Simulation summary

Formula, Space group, Case, Functional, "Difference between the highest and lowest coefficients of linear thermal expansion along the lattice axes over 300–1200 K, from molecular dynamics with a universal machine-learning interatomic potential [×10⁻⁶ K⁻¹]"
Ca2Sc8Pt9, #166, temperature: 1200, PET-MAD, 0.2